* C4Nb5TiW2 in Pm, no. 6: PBEsol mean W–neighbor distance (3 nearest neighbors) 2.129 Å